Calculated properties

According to DFT-PBEsol, Cd2Mg3ZnSe6 [P1] has an average electron effective mass of 0.13 m_0.